At the r2SCAN level, Cr₂HgLi₂O₈ in C2/m, no. 12 shows a formation energy of -1.7 eV per atom.